First-principles data

With PBEsol, we obtain for ScZnIn (P6̄2m) a calculated band gap of 0.00 eV.